First-principles data

According to GGA-PBE, AuCu3-type Pd3La (111) (thickness t = 9.6 Å) (remark: doubtful: it includes the strain energy of another functional's geometry) has a surface formation energy of 1.06 J m-2.